the bands' velocities (r2SCAN, with PBEsol's spin-orbit correction) predicts that tetragonal Pd4 Pt8 Sc1 Zr3 (I4/mmm, #139) (spin-orbit: if heavy) has a r2SCAN plasma energy including any spin-orbit correction of 3.17 eV.
the bands' velocities (r2SCAN, with PBEsol's spin-orbit correction) predicts that orthorhombic Ga1 Pt5 Zn4 (Pmmm, #47) (spin-orbit: if heavy) has a r2SCAN plasma energy including any spin-orbit correction of 6.68 eV.